Computed values

compound & case & functional & remark & C_Q (e²qQ/h) of ¹⁷O [MHz] & electric field gradient asymmetry parameter \\
\hline
non-crystalline In–Ga–Zn oxide with [In]:[Ga]:[Zn] = 2:1:3 & O atom (bonded to 1 In and 2 Ga at 1.80 to 2.09 Å), defect-free, quenched sample 6 & r2SCAN meta-GGA & such values missed their lab check; a learned potential made the glass & 5.00 & 0.08 \\